- amorphous Ga-Zn mixed oxide with a molar Ga-to-Zn ratio of 1:1, Zn atom (bonded to 4 O; 2.35 Å from the defect) at interstitial H (charge -1; as a hydroxyl; nearest metals Zn at 2.4 Å, Ga at 2.4 Å, Zn at 2.4 Å, Zn at 2.6 Å and Ga at 3.2 Å): r2SCAN (remark: such values missed their lab check; a learned potential made the glass; metals trap two of the electrons; includes a lasting rearrangement of the glass; the sign means little, as η is near 1) zinc-67 quadrupolar coupling C_Q -9.4 MHz, asymmetry parameter η of the electric field gradient tensor 0.92
- amorphous In-Zn mixed oxide with a molar In-to-Zn ratio of 1:5, Zn atom (bonded to 4 O; 3.05 Å from the defect) at interstitial H (charge +1; as a hydroxyl; nearest metals Zn at 2.4 Å, Zn at 2.4 Å, Zn at 2.5 Å, Zn at 2.8 Å and Zn at 2.8 Å): LAK on r2SCAN geometries (remark: such values missed their lab check; a learned potential made the glass) zinc-67 quadrupolar coupling C_Q 29.8 MHz
- a-In–Ga–Zn–O with cation ratio In:Ga:Zn = 1:1:2, Zn atom (bonded to 4 O; 3.30 Å from the defect) at an O vacancy with one H 4.3 Å away (charge -1; as H on metal; the missing O was bonded to 2 In and 2 Zn; the metals nearest to the vacant site are In at 1.7 Å, Zn at 1.9 Å, Zn at 2.0 Å, Zn at 2.6 Å and Zn at 3.3 Å): r2SCAN (remark: such values missed their lab check; a learned potential made the glass; it may ionize in a larger cell; metals trap two of the electrons, and in HSE06 such forms are almost never as stable as charge +1; includes a lasting rearrangement of the glass) zinc-67 quadrupolar coupling C_Q -9.1 MHz, asymmetry parameter η of the electric field gradient tensor 0.47
- a-In–Ga–Zn–O with cation ratio In:Ga:Zn = 2:1:3, Zn atom (neighbours O at 2.01, 2.01 and 2.08 Å; H at 1.73 Å; nearest metal Zn at 3.05 Å; 1.73 Å from the defect) at an O vacancy holding one H (charge +1; as H on metal; the missing O was bonded to 2 In and 2 Zn; nearest metals Zn at 2.0 Å, In at 2.3 Å, In at 2.3 Å, Zn at 3.0 Å and Zn at 3.1 Å): LAK on r2SCAN geometries (remark: such values missed their lab check; a learned potential made the glass) zinc-67 quadrupolar coupling C_Q 16.2 MHz, asymmetry parameter η of the electric field gradient tensor 0.84
- amorphous In-Zn oxide (In:Zn = 1:2), Zn atom (bonded to 4 O; to 5 O without the defect; 3.26 Å from the defect) at an O vacancy (charge +2; the missing O was bonded to 2 In and 2 Zn; nearest metals In at 2.4 Å, In at 2.4 Å, Zn at 2.5 Å, Zn at 2.5 Å and Zn at 2.8 Å): r2SCAN (remark: such values missed their lab check; a learned potential made the glass; includes a lasting rearrangement of the glass) zinc-67 quadrupolar coupling C_Q 14.3 MHz, asymmetry parameter η of the electric field gradient tensor 0.49
- a-In–Ga–Zn–O with cation ratio In:Ga:Zn = 2:3:1, Zn atom (bonded to 4 O; to 5 O without the defect; 2.14 Å from the defect) at an O vacancy (charge +2; the missing O was bonded to 2 Ga and 1 Zn; nearest metals Ga at 2.0 Å, Zn at 2.1 Å, Zn at 2.7 Å, Ga at 3.2 Å and Ga at 3.2 Å): HSE06 on r2SCAN geometries (remark: such values missed their lab check; a learned potential made the glass; includes a lasting rearrangement of the glass) zinc-67 quadrupolar coupling C_Q -12.3 MHz
- amorphous In-Zn oxide (In:Zn = 1:3), Zn atom (bonded to 4 O; 3.73 Å from the defect) at an O vacancy (charge +2; the missing O was bonded to 1 In and 3 Zn; nearest metals Zn at 2.1 Å, Zn at 2.1 Å, In at 2.5 Å, Zn at 2.8 Å and In at 3.3 Å): LAK on r2SCAN geometries (remark: such values missed their lab check; a learned potential made the glass; the sign means little, as η is near 1) zinc-67 quadrupolar coupling C_Q -24.7 MHz
- amorphous Ga-Zn mixed oxide with a molar Ga-to-Zn ratio of 1:5, Zn atom (bonded to 4 O; 2.59 Å from the defect) at an O vacancy with one H 2.1 Å away (charge -1; as H on metal; the missing O was bonded to 1 Ga and 2 Zn; the metals nearest to the vacant site are Ga at 1.4 Å, Zn at 1.7 Å, Zn at 1.7 Å, Zn at 2.9 Å and Ga at 3.2 Å): r2SCAN (remark: such values missed their lab check; a learned potential made the glass; metals trap two of the electrons, and in HSE06 such forms are almost never as stable as charge +1) zinc-67 quadrupolar coupling C_Q -16.9 MHz, asymmetry parameter η of the electric field gradient tensor 0.38
- a-In–Ga–Zn–O with cation ratio In:Ga:Zn = 2:1:2, Zn atom (bonded to 5 O; 3.09 Å from the defect) at an O vacancy with one H 2.1 Å away (charge -1; as H on metal; the missing O was bonded to 3 In and 1 Zn; the metals nearest to the vacant site are Zn at 1.7 Å, In at 1.7 Å, In at 2.1 Å, In at 2.6 Å and Zn at 3.6 Å): r2SCAN (remark: such values missed their lab check; a learned potential made the glass; it may ionize in a larger cell; metals trap two of the electrons, and in HSE06 such forms are almost never as stable as charge +1; the sign means little, as η is near 1) zinc-67 quadrupolar coupling C_Q 19.1 MHz, asymmetry parameter η of the electric field gradient tensor 0.96
- a-InGaZnO4 (low density, 4.75 g/cc), Zn atom (bonded to 4 O; 3.59 Å from the defect) at two interstitial H from a split H2 (charge 0; as one H on metal and a hydroxyl; the metals nearest to either H are Zn at 1.9 Å, In at 1.9 Å, Ga at 2.4 Å, In at 2.5 Å and Zn at 3.2 Å): LAK on r2SCAN geometries (remark: such values missed their lab check; a learned potential made the glass) zinc-67 quadrupolar coupling C_Q -17.3 MHz
- amorphous In-Zn oxide (In:Zn = 5:1), Zn atom (bonded to 4 O; 3.84 Å from the defect) at an O vacancy (charge 0; the missing O was bonded to 3 In and 1 Zn; nearest metals In at 2.1 Å, Zn at 2.1 Å, In at 2.1 Å, In at 2.4 Å and In at 3.8 Å): LAK on r2SCAN geometries (remark: such values missed their lab check; a learned potential made the glass; it may ionize in a larger cell) zinc-67 quadrupolar coupling C_Q -22.4 MHz
- a-In–Ga–Zn–O with cation ratio In:Ga:Zn = 3:1:1, Zn atom (neighbours O at 1.93, 2.02 and 2.06 Å; H at 1.63 Å; nearest metal Zn at 3.20 Å; 1.63 Å from the defect) at an O vacancy holding one H (charge -1; as H on metal; the missing O was bonded to 2 In and 2 Zn; nearest metals Zn at 1.7 Å, In at 1.9 Å, Zn at 2.2 Å, In at 2.4 Å and Zn at 3.3 Å): LAK on r2SCAN geometries (remark: such values missed their lab check; a learned potential made the glass; it may ionize in a larger cell; metals trap two of the electrons, and in HSE06 such forms are almost never as stable as charge +1) zinc-67 quadrupolar coupling C_Q -20.2 MHz, asymmetry parameter η of the electric field gradient tensor 0.36